crystal; space group; case; theory; remark; result
UReB3; P63/mmc, No. 194; substitutional Y impurity at the U site, 1 out of 6; DFT (r2SCAN); -; "lattice parameter along the a axis 5.075 Å; unit cell dimension c 5.089 Å; average of the 12 shortest interatomic distances from the doping site 2.680 Å; relative change in volume per atom 0.386 %"
Pt3Pd2; I4/mmm, No. 139; (1 1 0) surface plane, 7.8-Å-thick slab; WC; -; density of states within about 0.2 eV of the Fermi energy 1.769 states/eV per atom
Pb8Sn4S9BrSe2; Cm, No. 8; pair in the far arrangement; rVV10; doubtful: a label or description may not fit the structure that was computed; defect–defect interaction energy (negative if attractive) 0.429 eV
Ta3Nb2VC6; P3m1, No. 156; substitutional Ti impurity at the Ta site (site 2 of 3), 1 out of 12; DFT (PBEsol); -; energy of substitution -0.85 eV
Nb3W6TaMo2; Immm, No. 71; -; DFT (PBEsol); -; "density of states within about 0.4 eV of the Fermi energy 0.473 states/eV per atom; Hill shear modulus 119.7 GPa; E_VRH 313.2 GPa; maximum zone-centre phonon frequency ω_max of the modelled cell 270.6 1/cm; energy of mixing ΔE_mix (reference states: NbW2Mo and NbW2Ta, both in space group Immm) -6.980 meV per atom; VRH Poisson's ratio 0.308"
Pb2SnSTe2; P-3m1, No. 164; (11-20) surface plane, 4.4-Å-thick slab; SG4; -; calculated bandgap energy 1.19 eV
Sr3Mg2Zn7; C2/m, No. 12; (1 0 0) surface plane, 14.0-Å-thick slab; PET-OMAD-S (machine-learned potential); -; surface energy σ 0.63 J/m²
CaRu2C2; I4/mmm, No. 139; (1 0 0) surface plane, 5.7-Å-thick slab; TM; -; calculated bandgap energy 0.00 eV